With r²SCAN+rVV10//rev-vdW-DF2, we obtain for the Cl-covered (7.5 atoms/nm²), Al/Ni-terminated NiAl(110) surface with one I adatom added (slab area 0.94 × 10⁻¹⁴ cm² per cell) (remark: the same calculation in rev-vdW-DF2 missed its lab check on clean surfaces) a chemisorption or physisorption energy (negative if bound) of -2.87 eV and a ΔE$_{ads}$ relative to the clean surface (positive = weaker adsorption) of 0.03 eV.
With r²SCAN+rVV10, we obtain for the reaction HfCp(NMe2)3 → C11H22HfN3* + H* (by C-H scission; HfCp(NMe2)3 = (cyclopentadienyl)tris(dimethylamido)hafnium) at a full inhibitor layer of trichloro(propyl)silane (bound by Si(nPr)Cl3 → SiC3H7Cl2* + Cl*; 2.0 per nm²), less one molecule per cell, on clean (111) facet of Cu (1.48 nm² of surface per supercell) (remark: not checked against measurements; the inhibitors move aside, over an unknown barrier) a reaction energy before product desorption, relative to the separated reactants of -0.92 eV.